| Compound | Case | Method | Remark | Surface reaction barrier starting from the adsorbed state [eV] | Transition-state level, with the zero of energy at the separated reactants [eV] |
|---|---|---|---|---|---|
| a-SiO₂ (4.1 OH/nm²) | reaction O-H* + SiPh(OMe)3 → O-SiPh(OMe)2* + MeOH (SiPh(OMe)3 = trimethoxy(phenyl)silane), 1.45 nm² supercell | rev-vdW-DF2//r2SCAN+rVV10 | r2SCAN+rVV10 missed its lab check on barriers; one patch of a glass that a learned potential made; the slab has a lower form | 1.34 | -0.04 |